Task: estimate the ωB97M(2)//PBE0-D3(BJ) result for the gas-phase reaction In(NMe2)2(OiPr) → In(NMe2)(OiPr) + NMe2 (remark: not checked against measurements).
Answer: BDE at 298 K 233.9 kJ/mol

Task: estimate the r2SCAN ΔSCF on r2SCAN+rVV10 geometries result for a C atom (bonded to 3 H and C; one of 3 alike) of gaseous triethoxyarsine (As(OEt)3) (free molecule) (remark: its lab check passed, but lacked some of these elements).
Answer: C 1s core-electron binding energy (CEBE) relative to vacuum after calibration to a single measured line 290.57 eV, C 1s BE shift from C with 4 bonded H neighbors in CH4 vapor -0.27 eV, initial-state contribution to the carbon 1s chemical shift from carbon with 4 bonded hydrogen neighbours in CH4 vapour 0.33 eV and final-state component ΔE_final of the C 1s shift from C bonded to 4 H in CH4 gas -0.60 eV

Q: What does r2SCAN+rVV10 give for SiH3(NMe2) adsorbed on α-quartz SiO2(0001) with 9.7 geminal silanols per nm² (0.70 intact molecules per nm²) (remark: this method missed its lab check)?
A: The adsorption energy E_ads (negative = exothermic) is -0.58 eV.

Q: What does harmonic transition-state theory on r2SCAN+rVV10//rev-vdW-DF2 give for the dissociation of adsorbed CHCHCHC into adsorbed CHCHCH and adsorbed atomic carbon on the Si-terminated (111) surface of C54 TiSi2 (remark: the same calculation in rev-vdW-DF2 missed its lab check on barriers; the surface itself rearranges; the saddle has no imaginary mode on a rigid slab; the barrier may be too low, as DFT didn't follow the whole path)?
A: The log10 of the forward rate constant in s⁻¹ at 200 °C is -1.5, the log10 of the forward rate constant in s⁻¹ at 300 °C is 1.1, the log10 of the forward rate constant in s⁻¹ at 400 °C is 3.0 and the log10 of the reverse rate coefficient in s⁻¹ per surface site at 300 °C, for unit coverages of the reacting species is -0.8.